| Crystal | Symmetry | Case | Method | Remark | Result |
|---|---|---|---|---|---|
| hydroxylated α-Al2O3(0001) (15.3 bridging OH/nm²) | - | band of the O-H stretch of weakly hydrogen-bonded OH bonded to two Al (3 modes per cell) at the reacting site after the step O-H* + HfI4 → O-HfI3* + HI, A_cell = 1.4 nm² | rev-vdW-DF2 | such values missed their lab check in r2SCAN+rVV10; the product may have lower forms | harmonic vibrational frequency (intensity-weighted average) 3600 cm⁻¹ |
| (101)-oriented α-cristobalite SiO2 with surface concentrations of 2.4 × 10¹⁴ OSi(CH3)3/cm² and 2.4 × 10¹⁴ OH/cm² | - | S atom (in F3S; bonded to 3 F, and to C of the surface) of reacted SF4 (split into CH3F3S (with CH3 from the slab, with no bond to the surface) and F (on Si)), surface coverage 0.61 nm⁻² | r2SCAN ΔSCF on r2SCAN+rVV10 geometries | not checked against measurements; one of several forms of this termination; other products may be lower | EB(S 2p3/2) − EB(S 2p3/2 of S bonded to 4 F in gas-phase SF4) -4.06 eV; initial-state contribution to the S 2p3/2 core-level shift relative to S bonded to 4 F in gas-phase SF4 -2.73 eV; screening contribution to the S 2p3/2 binding energy shift with respect to S bound to 4 F atoms in gaseous SF4 -1.33 eV |
| m-ZrO2(-111) surface, modified from bare by replacing O with 2 F (0.8 nm⁻²) | - | recoil ejection of F from the surface, one trajectory with 8.194 eV imparted along the outward normal to F lying 0.18 Å below the uppermost atom and held to the surface by 2 F-Zr bonds, 1.33 nm² surface cell at 0 K | r2SCAN molecular dynamics | the fragment may still share charge with the slab where its flight was stopped | attractive force drawing F back to the surface after 6.01 fs 2.67 eV/Å; attractive force drawing F back to the surface after 12.57 fs 2.72 eV/Å; attractive force drawing F back to the surface after 18.66 fs 2.30 eV/Å; attractive force drawing F back to the surface after 26.87 fs 1.69 eV/Å; attractive force drawing F back to the surface after 36.12 fs 1.22 eV/Å; attractive force drawing F back to the surface after 44.61 fs 0.92 eV/Å |
| interstitial O near the interface of amorphous Al2O3 on amorphous InGa3Zn2O8 | - | 2.2 Å into the amorphous InGa3Zn2O8 from interface 1, bonded to 1 Al + 1 In + 1 Zn at charge +2, bonded to 2 Al + 1 Ga + 1 Zn at charge -2, Fermi level at the VBM of amorphous InGa3Zn2O8, against O2 molecules | HISS | one site in one model; the defect moves or rebonds away from this site; its depth differs with its charge; not checked against measurements | defect formation energy in charge state -2 5.99 eV |
| HfO2 | Pca21 | Al on Hf's site next to N on O's site, charge +3, spin 1/2, on the O site with 3 Hf at a mean 2.10 Å, about C1 symmetry, nucleus: Hf with 7 O at 2.08 to 2.28 Å, 3.01 Å from the atom with the most spin | DD-PBE0 on HSE06 geometries | the electron may be partly the host's own; the isotropic part lacks core polarization | Hf-177 isotropic HFCC 6.15 MHz; ¹⁷⁷Hf anisotropic hyperfine parameter b (A∥ = a + 2b) 0.93 MHz |
| oxygen vacancy with 2 added hydrogen atoms near the interface of Al2O3 on As-terminated In0.5Ga0.5As(001) | - | 1.0 Å from the upper As-terminated (001) face of In0.5Ga0.5As, interface 1, into amorphous Al2O3 | HSE06 | one site in one model; includes a wider rearrangement of the stack; not checked against measurements | E_pass (vs. H2 molecules, EF at In0.5Ga0.5As midgap, exothermic if negative) 0.14 eV |
| single Al adatom on clean GaAs(110) | - | - | transition-state theory on r2SCAN+rVV10 | this method missed its lab check on barriers | jump rate per path in the next-easiest direction after the easiest at 25 °C 3.0 s⁻¹; jump rate per path in the next-easiest direction after the easiest at 100 °C 850 s⁻¹; jump rate per path in the next-easiest direction after the easiest at 250 °C 520000 s⁻¹; jump rate per path in the next-easiest direction after the easiest at 400 °C 1.8e+07 s⁻¹ |
| Si-terminated tetragonal MoSi2(112) surface with one Si atom at 0.5 Å depth replaced by Ir | - | - | RPBE on rescaled rev-vdW-DF2 geometries | the same calculation in rev-vdW-DF2 missed its lab check on pure metals; metastable, as a structure with a displaced host atom lies lower | E_sub (Ir replacing Si, solid Ir and Si as references) 0.29 eV; impurity segregation energy, E(this site) − E(same site type 4.4 Å deep) -2.27 eV |
| layered hexagonal (held flat) GaN with Li on 4.17% of the cation sites and P on 4.17% of the cation sites | - | stress-free, one quasi-random Ga44Li2P2N48 cell | LDA | not checked against measurements | unit-cell parameter a 3.262 Å; lattice constant c 4.653 Å |
| reaction of gaseous Ru(CH2CHCH2)2(cod) with SiH2Cl2 to give Ru(CH2CHCH2)(cod)Cl and SiH2ClCH2CHCH2 | - | cod: 1,5-cyclooctadiene | PBE0-D3(BJ)//ωB97X-D3(BJ) | not checked against measurements | heat of reaction ΔH at 298 K 70.6 kJ mol⁻¹ |
| ZnO | - | Cu_Zn–Li_Zn center, charge 0, spin 1, about Cs symmetry, nucleus: Li with 4 O at 1.93 to 2.17 Å, part of the defect, 3.19 Å from the atom with the most spin | r2SCAN on HSE06 geometries | - | contact hyperfine coupling to the lithium-7 nucleus -0.36 MHz; ⁷Li dipolar hyperfine coupling T (A∥ = a_iso + 2T) 0.78 MHz; quadrupole coupling constant χ(⁷Li) -0.16 MHz; atomic spin population (Voronoi partitioning) 0.002 electrons |
| amorphous InGaZnO_x (In/Ga/Zn molar ratio 2/1/2) | - | O atom (bonded to 1 In, 1 Ga and 2 Zn; 2.72 Å from the defect) at interstitial H (charge -1; as H on metal; nearest metals Zn at 1.7 Å, Ga at 2.0 Å, Zn at 2.0 Å, Ga at 3.1 Å and Zn at 3.2 Å) | LAK on r2SCAN geometries | such values missed their lab check; a learned potential made the glass; usually not the lowest form at this charge | ¹⁷O C_Q -2.54 MHz |
| amorphous InGaZnO_x (In/Ga/Zn molar ratio 1/4/1) | - | Ga atom (with a share of the trapped electrons; neighbours O at 1.92, 2.01, 2.04 and 2.11 Å; nearest metal Zn at 2.73 Å; 1.56 Å from the defect) at an O vacancy (charge 0; the missing O was bonded to 2 Ga and 1 Zn; nearest metals Ga at 1.6 Å, Zn at 1.7 Å, Ga at 2.2 Å, Ga at 2.6 Å and In at 3.3 Å) | LAK ΔSCF on r2SCAN geometries | not checked against measurements; a learned potential made the glass | XPS chemical shift ΔEb of the Ga 2p level relative to its mean in the defect-free film -0.74 eV |
| TS geometry for migration of atomic oxygen into the Ti5Si3(0001) surface terminated by both Si and Ti | - | O loading 4.2 atoms/nm² (2 per cell), one atom—the most weakly bound—between its preferred sites ≤ 2.15 Å and 2.15–4.3 Å deep, rest of the layer on the surface | rev-vdW-DF2 | - | vertical offset of O above the highest atoms of the clean substrate -2.49 Å; shortest O–Ti distance 1.90 Å; d(O–O) to the nearest other atom of the adlayer 3.24 Å; Bader charge on O -1.26 e |
| H_i near the interfaces of Hf0.5Zr0.5O2 with a SiO2 interlayer on Si(001) | - | 0.7 Å into the amorphous SiO2 from interface 2, the first interface of SiO2 with Hf0.5Zr0.5O2, bonded to 1 O at charge +1, bonded to 1 Hf + 1 Zr at charge -1 | TASK | one site in one model; the H stays a proton, with its electrons on the stack's own atoms; its depth differs with its charge; the same calculation in HSE06 missed its lab check | U_eff = E(q+1) + E(q−1) − 2E(q) at q = 0 -2.76 eV |
| single layer of NbOI2-type NbOI2 | - | at -1% biaxial strain, uniform polarization reversal at fixed lattice, s is the path length over all atoms | r2SCAN+rVV10 | not checked against measurements | energy relative to the start at s = 0.05 Å 0.7 meV per 8-atom cell; energy relative to the start at s = 0.1 Å 0.7 meV per 8-atom cell; energy relative to the start at s = 0.16 Å 0.1 meV per 8-atom cell; energy relative to the start at s = 0.2 Å 0.7 meV per 8-atom cell; energy relative to the start at s = 0.24 Å 0.6 meV per 8-atom cell |
| H-terminated Ge(100)-(2×1) (one H per dimer atom) | - | etch step (*Ge)2(*GeH)GeH + F2(g) → (*Ge)2(*GeH)GeF + HF(g) (F2 replacing H), 1.28 nm² slab model | r2SCAN+rVV10 | not checked against measurements; the molecule's second half may instead land elsewhere or escape | reaction energy before product desorption (relative to isolated reactants) -6.23 eV; energy required to desorb the volatile reaction product 0.21 eV |
| Cu | Fm-3m | adsorbed atomic Br on the (100) surface, unreconstructed, with the step along [011], on the vicinal (9 -1 1) surface with terraces 11.4 Å wide, one Br per 7.6 Å of step, with Br at the step, bonded to 1 Cu of the step's edge | PBEsol | not checked against measurements; on a coarse k-mesh; may be a saddle | E − E(most stable step site) 0.51 eV |
| zinc-blende GaP | F-43m | Pd on Ga's site, in its lowest form at each charge | r2SCAN | the spin is unsure; not checked against measurements | defect relaxation volume in charge state -1 at EF = E_VBM -1.2 Å³; trace of the relaxation volume tensor for q = -1, EF at the CBM 1.8 Å³; min. slope of formation energy vs. (001) biaxial tensile strain across orientational variants of the defect, q = -1, EF = VBM -32 meV/%; max. slope of formation energy vs. (001) biaxial tensile strain across orientational variants of the defect, q = -1, EF = VBM 27 meV/%; rate of change of the formation energy with uniaxial-stress tensile strain along [110], q = -1, Fermi energy at the valence band edge, lowest value over orientations -56 meV/%; strain coefficient of the formation energy (tension positive) for uniaxial loading along [110] with free lateral relaxation, most positive over orientations, charge -1, Fermi level at EV 25 meV/% |
| the reaction CH3CH(CH3)OH* → CH3CH(CH3)O* + H* on Ru(0001) precovered with 2.0 CH2CHCHCH2 per nm² | - | 1.02 nm² cell | harmonic transition-state theory on RPBE//rev-vdW-DF2 | any barrier to entering the layer is left out; may be too fast, as any rise to the separated fragments isn't counted | log10 of the reactive uptake coefficient at 300 °C, excluding site blocking by the layer -11.1 |
| amorphous Zr2Al2O7 | - | reaction Al-O + H2 → Al-H + H-O of one molecule with one Al-O bond, at one 1.86 Å bond picked for a low transition state, with the attacked Al bonded to 5 O, and the leaving O to 2 Al and 2 Zr at angles of 90°, 132° and 140° to the bond, with the molecule beside it, before it reacts | r2SCAN+rVV10 | a learned potential made the glass | separation between the Al under attack and the departing O 1.91 Å; separation between the Al under attack and the incoming molecule's attacking H 1.97 Å; interatomic distance between the reacting molecule's attacking H and the migrating H 0.77 Å; interatomic distance between the departing O and the migrating H 2.27 Å |
| heterobilayer of antiparallel GaSe-type InS stacked on ZrSe2 in the AbC AccA configuration | - | bottom-up stacking notation, uppercase anions, strained into a commensurate 1×1 cell | optB86b-vdW | not checked against measurements | change in electrostatic potential from the bottom vacuum to the top vacuum -24.5 mV; rigid-layer shear mode frequency 15.0 cm⁻¹; rigid-layer compressional mode frequency 30.1 cm⁻¹ |
| amorphous In-Zn mixed oxide with a molar In-to-Zn ratio of 5:1 | - | H atom (of a hydroxyl; nearest O at 0.984 and 1.82 Å; its O has In at 2.19 Å (which has 5 O), In at 2.22 Å (6 O), In at 2.44 Å (6 O)) at interstitial H (charge -1; as a hydroxyl; nearest metals In at 2.5 Å, In at 2.6 Å, In at 2.6 Å, In at 2.8 Å and In at 2.9 Å) | HSE06 on r2SCAN geometries | such values missed their lab check, which had only other elements; a learned potential made the glass; it may ionize in a larger cell; metals trap two of the electrons, and in HSE06 such forms are almost never as stable as charge +1 | ²H quadrupole coupling constant C_Q 0.241 MHz; EFG asymmetry parameter η 0.07 |
| layered hexagonal (held flat) AlN with Ca on 8.33% of the cation sites and Hf on 8.33% of the cation sites | - | clamped to the wurtzite phase's (0001) plane at -3% biaxial strain, one quasi-random Al40Ca4Hf4N48 cell | r2SCAN+rVV10 | - | mean Al charge state from Bader partitioning, positive for electron loss 2.50 e; mean Ca charge state from Bader partitioning, positive for electron loss 1.37 e; mean Hf charge state from Bader partitioning, positive for electron loss 2.35 e; mean N charge state from Bader partitioning, positive for electron loss -2.40 e |